Simulation summary

[phonons alone in r2SCAN, at 300 K] Th₂CoC (space group Cmcm): mean free path of electrons at 300 K in r2SCAN = 4.1 nm
[phonons alone in r2SCAN, at 300 K] LaCu₉Ga₂ (space group I4₁/amd): mean free path of electrons at 300 K in r2SCAN = 4.9 nm
[phonons alone in r2SCAN, at 300 K] Ba₆CuAg (space group P-31c): mean free path of electrons at 300 K in r2SCAN = 3.4 nm
[phonons alone in r2SCAN, at 300 K] ZrReSi (space group P-62m): mean free path of electrons at 300 K in r2SCAN = 8.6 nm
[phonons alone in r2SCAN, at 300 K] TiTaN (space group P4/nmm): mean free path of electrons at 300 K in r2SCAN = 5.5 nm
[phonons alone in r2SCAN, at 300 K] V₂GeC MAX phase: mean free path of electrons at 300 K in r2SCAN = 4.6 nm
[phonons alone in r2SCAN, at 300 K] rock-salt yttrium monosulfide (space group Fm-3m): mean free path of electrons at 300 K in r2SCAN = 4.3 nm
[phonons alone in r2SCAN, at 300 K] AcIr₂Sn₂ (space group P4/nmm): mean free path of electrons at 300 K in r2SCAN = 4.5 nm
[phonons alone in r2SCAN, at 300 K] Zr₄N₃ (space group R-3m): mean free path of electrons at 300 K in r2SCAN = 3.0 nm
[phonons alone in r2SCAN, at 300 K] Y₆PtS₅ (space group C2/m): mean free path of electrons at 300 K in r2SCAN = 8.0 nm
[phonons alone in r2SCAN, at 300 K] CaNd₆Se₈ (space group Fm-3m): mean free path of electrons at 300 K in r2SCAN = 7.4 nm
[phonons alone in r2SCAN, at 300 K] ScRhH₃ (space group Cmcm): mean free path of electrons at 300 K in r2SCAN = 28.3 nm
[phonons alone in r2SCAN, at 300 K] Ta₄SiC₂ (space group Cmcm): mean free path of electrons at 300 K in r2SCAN = 4.4 nm
[phonons alone in r2SCAN, at 300 K] CaTaN2 (space group R-3m): mean free path of electrons at 300 K in r2SCAN = 1.9 nm
[phonons alone in r2SCAN, at 300 K] Y₆IrS₅ (space group C2/m): mean free path of electrons at 300 K in r2SCAN = 2.5 nm
[phonons alone in r2SCAN, at 300 K] Pt₄B₃ (space group C2/c): mean free path of electrons at 300 K in r2SCAN = 5.7 nm